* CsOs2O6 (space group I41/amd): r²SCAN average DOS within approximately ±0.4 eV of the Fermi level 0.598 states/eV per atom
* C1 Hf2 N3 Zr2 (space group R-3m, No. 166): GGA-PBE average DOS within approximately ±0.4 eV of the Fermi level 0.292 states/eV per atom
* N2 Nb3 P2 Ta1 (space group Pm, No. 6): LDA average DOS within approximately ±0.4 eV of the Fermi level 0.418 states/eV per atom
* Au1 Pd1 (space group P4/nmm, No. 129), Ga substituting for Pd, 1 in 16: LAK (remark: doubtful) average DOS within approximately ±0.4 eV of the Fermi level 0.539 states/eV per atom
* Nb1 Si8 Ta1 Ti2 (space group Cm, No. 8), neutral vacancy on the Si sublattice (site 5 of 6), 24-atom cell: r²SCAN average DOS within approximately ±0.4 eV of the Fermi level 0.278 states/eV per atom
* D024 HfPd3: r2SCAN+D3(BJ)-ATM average DOS within approximately ±0.4 eV of the Fermi level 0.147 states/eV per atom
* ordered Sn0.5Ge1.5Pb (space group I-4m2, No. 119), neutral vacancy on the Pb sublattice, 30-atom cell: LDA (remark: doubtful) average DOS within approximately ±0.4 eV of the Fermi level 0.338 states/eV per atom
* Ag1 Cu1 La2 Sb4 (space group P-4m2, No. 115), neutral antisite Ag on the Sb sublattice (site 2 of 3), 32-atom cell: PBE+D3 average DOS within approximately ±0.4 eV of the Fermi level 0.263 states/eV per atom
* C7 Nb1 Ta6 (space group Immm, No. 71), Hf substituting for Ta (site 3 of 3), 16.7% Hf: GGA-PBEsol average DOS within approximately ±0.4 eV of the Fermi level 0.306 states/eV per atom
* Ca2Ni6P5 (space group I4/mmm), As substituting for P (site 1 of 3), 10% As: revTPSS average DOS within approximately ±0.4 eV of the Fermi level 0.552 states/eV per atom
* ordered Ta0.5Nb0.5C (space group P-3m1, No. 164), Sb substituting for Nb, 25% Sb: RPBE average DOS within approximately ±0.4 eV of the Fermi level 0.365 states/eV per atom
* Cl4 Cu1 Zn1 (space group P-4m2, No. 115): PBE+D3(BJ) (remark: doubtful) average DOS within approximately ±0.4 eV of the Fermi level 0.527 states/eV per atom, near-EF spin polarization -43.41 %
* Ag (space group Fm-3m), Au substituting for Ag, 1 in 27: GGA-PBE (remark: doubtful) average DOS within approximately ±0.4 eV of the Fermi level 0.287 states/eV per atom
* TiZrCN (space group P4mm): GGA-PBEsol average DOS within approximately ±0.4 eV of the Fermi level 0.265 states/eV per atom
* tin (space group Cmce, No. 64), substitutional Pb atom (11-fold site), 12.5% Pb: LDA average DOS within approximately ±0.4 eV of the Fermi level 0.575 states/eV per atom
* L12 PtAu3: GGA-PBEsol average DOS within approximately ±0.4 eV of the Fermi level 0.444 states/eV per atom, mixing enthalpy (reference states: Pt and Au, both in space group Fm-3m) 37.18 meV atom⁻¹